First-principles data

We ran r2SCAN on a Zn atom (bonded to 4 O; to 3 O without the defect; 3.43 Å from the defect) at interstitial H (charge +1; as a hydroxyl; nearest metals Ga at 2.3 Å, Zn at 2.5 Å, In at 2.6 Å, Ga at 2.8 Å and Zn at 3.4 Å) in low-density a-InGaZnO4 (ρ = 5.24 g/cm³) (remark: not checked against measurements; a learned potential made the glass; includes a lasting rearrangement of the glass; without the cell's charged background, about 0.2 eV higher per unit of positive charge; with the core hole its sign may differ) and found that its initial-state zinc 1s core-electron binding energy minus its mean value in the film without defects is 0.18 eV and its Zn 1s BE shift (initial state only, same atom, defective minus pristine) is -0.15 eV.